Calculated properties

## ordered Sn0.4Ge0.2Si0.4 (space group Imm2), arsenic at the silicon position (site 3 of 4), 25% As
GGA-PBEsol results
DOS within ~0.4 eV of E_F: 0.188 states/eV per atom

## Sn4P3 (space group R-3m), arsenic at the phosphorus position (site 1 of 2), 1 in 12
SCAN results
remark: doubtful
DOS within ~0.4 eV of E_F: 0.293 states/eV per atom